LaCuO3 [No. 167], -0.5% biaxial strain in the (0001) plane by DFT-r2SCAN -> density of states within about 0.2 eV of the Fermi level 0.257 states/eV per atom, energy relative to the unstrained cell 0.598 meV/atom, mean in-plane stress, positive in tension -1.405 GPa
AgCu3Zn4 [No. 123], +0.75% uniaxial strain along [001] by DFT (LDA) -> density of states within about 0.2 eV of the Fermi level 0.250 states/eV per atom, energy relative to the unstrained cell 0.148 meV/atom, uniaxial stress, positive in tension 0.396 GPa
V2MoSeTe5 [No. 8] by rVV10 -> volume 25 Å³ per atom
Zn3STe2 [No. 156] by DFT-HSE06 -> volume 26 Å³ per atom